## Ru3Pt2Ni (space group Cm, #8), (010) surface, 6.8 Å slab
HSE03 results
density of states within about 0.2 eV of the Fermi level: 0.616 states/eV per atom
spin polarisation near the Fermi level: 11.38 %
largest spin moment on one atom: 1.756 μB

## ZrNi2Cu (space group I4/mmm, #139), (100) surface, 5.7 Å slab
HSE03+SOC results
density of states within about 0.2 eV of the Fermi level: 0.779 states/eV per atom

## Ca5Zn4Ga (space group P4/mmm, #123)
DFT-PBEsol results
density of states within about 0.2 eV of the Fermi level: 0.629 states/eV per atom
shear modulus (Hill average): 25.73 GPa
Young's modulus (Hill average): 62.96 GPa
elastic constant C11: 58.17 GPa
elastic constant C12: 29.76 GPa
elastic constant C13: 26.24 GPa

## Mg4ZnGa (space group P4/mmm, #123), (110) surface, 9.2 Å slab
DFT (r2SCAN) results
remark: doubtful
density of states within about 0.2 eV of the Fermi level: 0.312 states/eV per atom

## CeAgCd2 (space group Fm-3m), (110) surface, 5.0 Å film
DFT-PBEsol results
remark: doubtful
density of states within about 0.2 eV of the Fermi level: 2.630 states/eV per atom

## Pd2Cu3Ga8 (space group Cmmm, #65), (010) surface, 18.4 Å slab
optPBE-vdW results
remark: doubtful
density of states within about 0.2 eV of the Fermi level: 0.296 states/eV per atom

## Co3Pt3Ni2 (space group Immm, #71)
DFT (LDA) results
density of states within about 0.2 eV of the Fermi level: 1.320 states/eV per atom
spin polarisation near the Fermi level: -61.68 %
largest spin moment on one atom: 1.721 μB

## AuSnBi (space group P3m1, #156), (11-20) surface, 8.4 Å slab
hybrid DFT (HSE06) results
density of states within about 0.2 eV of the Fermi level: 0.445 states/eV per atom

## HfCoSi (space group I4/mmm), (100) surface, 9.2 Å film
DFT (LDA) results
density of states within about 0.2 eV of the Fermi level: 0.774 states/eV per atom

## CoPt2Cu, (110)-cut slab, thickness t ≈ 8 Å
DFT-PBEsol results
density of states within about 0.2 eV of the Fermi level: 1.047 states/eV per atom
spin polarisation near the Fermi level: -47.59 %
largest spin moment on one atom: 2.104 μB

## Ru4Ni3 (space group C2/m, #12), (001) surface, 15.2 Å slab
hybrid DFT (HSE06) results
density of states within about 0.2 eV of the Fermi level: 0.691 states/eV per atom

## Cu2AlTeSe2 (space group Cmc2_1, #36), (110) surface, 11.9 Å slab
mBEEF results
density of states within about 0.2 eV of the Fermi level: 0.606 states/eV per atom